{"compound": "molybdenum silicide Mo3Si", "space_group": "Pm-3n", "system": "O in an interstitial position, most stable site, O next to 1 Si and 3 Mo", "method": "DFT (r2SCAN)", "Bader charge on O [e]": -1.47, "volume of the O atom's Bader basin [Å³]": 8.4}
{"compound": "hydroxyl-covered wurtzite-type ZnO(0001) bearing 5.6 bridge-bonded OH groups per square nanometer", "system": "surface O atom (bonded to H and Zn; accepting 2 H bonds from O; 0.6 Å above the adsorbate-free surface's top heavy atom) beside intact adsorbed EtOH, coverage 0.92 per nm²", "method": "r2SCAN on r2SCAN+rVV10 geometries", "remark": "the slab has an unscreened polarization field; at best metastable, as a reacted form is lower; a bond of the surface opens", "Bader effective charge of oxygen in the ground state [e]": -1.27, "atoms-in-molecules (AIM) charge on O with the core vacancy present and its charge counted [e]": -0.77}
{"compound": "dehydrated a-SiO2 surface carrying free OH groups (1.4 per nm²) alongside strained, exposed Si atoms", "system": "surface O atom (bonded to Si, and to Si of the adsorbate; 0.9 Å below the adsorbate-free surface's top heavy atom) beside reacted SiHMe3 (split into C3H9Si (on O) and H (on Si)), coverage 0.69 per nm²", "method": "r2SCAN on r2SCAN+rVV10 geometries", "remark": "one small patch, and a learned potential made the glass; the surface is metastable, as it has a lower form; other products may be lower", "Bader effective charge of oxygen in the ground state [e]": -1.63, "atoms-in-molecules (AIM) charge on O with the core vacancy present and its charge counted [e]": -0.91}
{"compound": "bare α-Al2O3(0001)", "system": "surface O atom (bonded to 5 Al; 2.2 Å below the adsorbate-free surface's top heavy atom; one of 2 alike) beside reacted GaMe3 (split into CH3Ga (on O) and 2 × CH3 (on Al)), coverage 0.73 per nm²", "method": "r2SCAN on r2SCAN+rVV10 geometries", "remark": "other products may be lower", "Bader effective charge of oxygen in the ground state [e]": -1.70, "atoms-in-molecules (AIM) charge on O with the core vacancy present and its charge counted [e]": -0.99, "highest minus lowest initial-state O 1s core-level shift (CLS) among like atoms [eV]": 0.09}
{"compound": "hydroxylated m-ZrO2(-111) at a bridging OH coverage of 4.5 nm⁻²", "system": "surface O atom (bonded to 2 H and Zr; donating an H bond to O; 0.9 Å above the adsorbate-free surface's top heavy atom) beside reacted BuPO3H2 (split into C4H10O3P (on Zr) and H (on O)), coverage 0.75 per nm²", "method": "r2SCAN on r2SCAN+rVV10 geometries", "remark": "other products may be lower", "Bader effective charge of oxygen in the ground state [e]": -1.34, "atoms-in-molecules (AIM) charge on O with the core vacancy present and its charge counted [e]": -0.87}
{"compound": "TaN(100) (cubic, clean, distorted)", "system": "O atom (bonded to H and O; donating an H bond to N) of intact adsorbed H2O2, coverage 0.65 per nm²", "method": "r2SCAN on r2SCAN+rVV10 geometries", "remark": "the thin slab distorts; the surface is metastable, as it has a lower form; at best metastable, as a reacted form is lower", "Bader effective charge of oxygen in the ground state [e]": -0.60, "atoms-in-molecules (AIM) charge on O with the core vacancy present and its charge counted [e]": -0.56, "screening electrons gained by the adsorbate with the core hole (Bader count, which overstates charge transfer)": 1.02}
{"compound": "bare a-InGaZnO4 surface", "system": "surface O atom (bonded to Ga, In and Zn; 2.5 Å below the adsorbate-free surface's top heavy atom) beside reacted ZnEt2 (split into C2H5Zn (on O) and C2H5 (on In)), coverage 0.86 per nm²", "method": "r2SCAN on r2SCAN+rVV10 geometries", "remark": "one small patch, and a learned potential made the glass; other products may be lower", "Bader effective charge of oxygen in the ground state [e]": -1.27, "atoms-in-molecules (AIM) charge on O with the core vacancy present and its charge counted [e]": -0.81}
{"compound": "ordered Hf0.5Zr0.5O2", "space_group": "Pc", "system": "H–Si complex (H_{i}–Si_{Hf}), polar orthorhombic phase, Hf and Zr in alternate (001) planes, charge -1, atom: O with 1 Hf at 2.07 Å and 2 Zr at 2.07 to 2.15 Å, 2.2 Å from the defect", "method": "DFT (r2SCAN)", "ground-state partial charge on oxygen from Bader analysis [e]": -1.30, "Bader charge difference Δq of O (defective minus pristine crystal) [e]": 0.04}
{"compound": "rutile GeO2", "system": "vacancy–N complex (V_{O}–N_{O}), charge +1", "method": "DFT (r2SCAN)", "mean QTAIM charge q(O) of 3 atoms 3.7 Å from the centre of the defect [e]": -1.29, "Bader charge of one O atom 5.1 Å from the defect center [e]": -1.31}
{"compound": "a-Al2O3 between ruthenium (0001) contacts", "system": "O atom (bonded to 2 Al at 1.74 to 1.79 Å and 1 Ru at 2.11 Å; 2.1 Å into the amorphous Al2O3 from the electrode's outer plane) in a stack", "method": "DFT (r2SCAN)", "remark": "one small model of the interface; the stack has a lower, rebuilt form", "Bader atomic charge Q_B(O) in the electronic ground state [e]": -1.57, "increase in electron population on the core-hole atom from states within about 1 eV of the Fermi energy": -0.02}
{"compound": "bare W(110) slab", "system": "O atom (bonded to 3 W of the surface) of the adsorbed product of the step MoO2Cl2 → MoOCl2* + O*, coverage 0.88 per nm²", "method": "r2SCAN on r2SCAN+rVV10 geometries", "remark": "the product may have lower forms", "Bader effective charge of oxygen in the ground state [e]": -1.15, "atoms-in-molecules (AIM) charge on O with the core vacancy present and its charge counted [e]": -0.78, "screening electrons gained by the adsorbate with the core hole (Bader count, which overstates charge transfer)": 0.67}
{"compound": "HfSiO4", "space_group": "I4_1/amd", "system": "Ge-on-Hf substitution, charge 0", "method": "DFT (r2SCAN)", "mean QTAIM charge q(O) of 2 atoms 1.9 Å from the centre of the defect [e]": -1.45, "mean QTAIM charge q(O) of 4 atoms 2.0 Å from the centre of the defect [e]": -1.46, "mean QTAIM charge q(O) of 2 atoms 2.7 Å from the centre of the defect [e]": -1.48, "Bader charge of one Si atom 2.8 Å from the defect center [e]": 3.21, "Bader charge of one Si atom 3.3 Å from the defect center [e]": 3.22, "mean QTAIM charge q(Si) of 2 atoms 3.4 Å from the centre of the defect [e]": 3.21}
{"compound": "bare monoclinic HfO2(-111)", "system": "surface O atom (bonded to 2 Hf, and to C of the adsorbate; 0.1 Å above the adsorbate-free surface's top heavy atom) beside reacted hexafluorobutadiene (split into C4F5 (on Hf and O) and F (on Hf)), coverage 0.76 per nm²", "method": "r2SCAN on r2SCAN+rVV10 geometries", "remark": "other products may be lower", "Bader effective charge of oxygen in the ground state [e]": -1.29, "atoms-in-molecules (AIM) charge on O with the core vacancy present and its charge counted [e]": -0.75}
{"compound": "0.25 ML O(fcc)/Ir(111)-(2×2)", "system": "surface O atom (bonded to Ir, and to Ta of the adsorbate; 0.7 Å above the adsorbate-free surface's top heavy atom) beside intact adsorbed TaCl5, coverage 0.98 per nm²", "method": "r2SCAN on r2SCAN+rVV10 geometries", "remark": "at best metastable, as a reacted form is lower; a bond of the surface opens", "Bader effective charge of oxygen in the ground state [e]": -0.98, "atoms-in-molecules (AIM) charge on O with the core vacancy present and its charge counted [e]": -0.66}
{"compound": "monoclinic HfO2(010) sandwiched between Mo(110) electrodes with 5.6 additional O atoms/nm²", "system": "O atom (bonded to 3 Hf at 2.03 to 2.15 Å; 3.9 Å into the monoclinic HfO2(010) from the electrode's outer plane) in a stack", "method": "DFT (r2SCAN)", "remark": "one small model of the interface", "Bader atomic charge Q_B(O) in the electronic ground state [e]": -1.33, "increase in electron population on the core-hole atom from states within about 1 eV of the Fermi energy": 0.00}
{"compound": "Si(100)-2×1 surface saturated with H–Si–Si–OH dimers, all oriented the same way within a row", "system": "surface O atom (bonded to Si, and to Zr of the adsorbate; 0.1 Å above the adsorbate-free surface's top heavy atom) beside reacted ZrCp(NMe2)3 (turned into C11H24N3Zr (with H from the slab, on O)), coverage 0.85 per nm²", "method": "r2SCAN on r2SCAN+rVV10 geometries", "remark": "other products may be lower", "Bader effective charge of oxygen in the ground state [e]": -1.50, "atoms-in-molecules (AIM) charge on O with the core vacancy present and its charge counted [e]": -0.90}